[MACE-MPA-0 (machine-learned potential)] Rb₂NbMnF₆ (Fm-3m): lowest ω_opt(Γ) (< 0 if imaginary) = 63.85 1/cm